DFT results

We ran DFT-r2SCAN on L12 Ir3Ti (Pm-3m) (remark: without LO-TO splitting) and found that its highest-frequency Γ mode without LO–TO splitting is 209 1/cm.
When PTe (I4/mmm) is calculated with PET-OMat-S (machine-learned potential), the average volume per atom is 26.0 Å^3/atom.
We ran MS0 on Ag2CdGeSe2Te2 (C2) and found that its mixing enthalpy with respect to I-42m Ag2CdGeTe4 and I-42m Ag2CdGeSe4 is 6.552 meV/atom.
When C4MoTaV2 (R3m) is calculated with DFT-HSE06, the average volume per atom is 9.7 Å^3/atom.
When Ti3HfC2N2 (Cmmm) is calculated with r2SCAN-L, the formation energy per atom is -1.46 eV per atom.
When Au7V (Fm-3m) (cell parameters taken from VRh7) is calculated with PET-OMat-S (machine-learned potential), the lowest zone-center optical phonon frequency (negative if imaginary) is 66.00 1/cm.
When CdMgSe4Zn2 (I-42m) is calculated with CAM-B3LYP, the elastic modulus C44 is 33.66 GPa, the Voigt-Reuss-Hill Poisson ratio ν_VRH is 0.310, the longitudinal wave speed c_L in a polycrystal is 4.358 km/s, the isotropic aggregate V_S is 2.285 km/s and the elastic Debye temperature θ_D is 259.2 K.
We ran DFT-PBEsol on HgMgS3Zn (Cm) (remark: doubtful) and found that its direction-averaged optical dielectric constant is 6.261, its orientation-averaged phonon thermal conductivity at 300 K is 3.237 W/m-K, its direction-averaged lattice contribution to the thermal conductivity at 300 K with every element isotopically pure is 3.282 W/m-K and its long-wavelength refractive index n_∞ averaged over polarisation directions is 2.502.
When Zr6AlC (R-3) is calculated with MACE-MPA-0 (machine-learned potential), the Voigt–Reuss–Hill shear modulus is 31.30 GPa, the aggregate Young's modulus Y (VRH) is 84.53 GPa, the elastic modulus C11 is 141.6 GPa, the elastic modulus C12 is 65.48 GPa, the elastic modulus C13 is 62.69 GPa and the elastic modulus C33 is 187.0 GPa.
When cubic perovskite BaMoO3 (Pm-3m) (+0.5% uniaxial strain along [001]) is calculated with DFT-PBEsol, the lowest zone-center optical phonon frequency (negative if imaginary) is 137.9 1/cm.
When Mg2N2Zn (I4/mmm) (-3.6% (100) biaxial strain) is calculated with DFT-r2SCAN, the average volume per atom is 11.1 Å^3/atom.
We ran DFT (LDA) on N2YZr (P4/mmm) and found that its formation energy per atom is -2.13 eV per atom.
We ran PET-OMAD-S (machine-learned potential) on C4Ti3Zr3 (C2) and found that its bulk modulus K is 178 GPa.
We ran DFT-PBEsol on GeSi3 (P-4m2) (+2.4% uniaxial deformation along [100]) and found that its average volume per atom is 20.9 Å^3/atom.
We ran DFT-HSE06 on Cd2O5Zn3 (Cm) (-1.2% uniaxial deformation along [100]) and found that its longest center-to-vertex distance in the Zn coordination polyhedron is 2.003 angstrom and its average strain perpendicular to the loading direction is 0.410 %.
When 1T-hafnium disulfide (P-3m1) is calculated with PET-MAD-S 1.6+D3(BJ) (machine-learned potential), the average volume per atom is 22.4 Å^3/atom.